Simulation summary

DFT-PBEsol run on Na5LiS6 (Amm2), +0.8% biaxial strain in the (010) plane finished: directionally averaged hole effective mass (harmonic mean) = 0.939 m_0, strain energy Es = 0.372 meV atom⁻¹, mean in-plane stress (negative in compression) = 0.504 GPa
DFT (LDA) run on trigonal WMoSe3Te (P3m1, No. 156) (remark: doubtful: the gap is so narrow that the bands may be inverted) finished: directionally averaged hole effective mass (harmonic mean) = 1.202 m_0